Calculated properties

r2SCAN predicts that tetragonal AuZnAl$_4$ (P4/mmm, no. 123) has a ⟨ε$_2$^inter⟩ (800–2500 nm) of 24.